1. HfZrSiGeO8 in I-4: DFT-LDA (remark: doubtful: it includes the strain energy of another functional's geometry) HfZrGe2O8–HfZrSi2O8 mixing energy (I-4 endmembers as reference) 6.466 meV/atom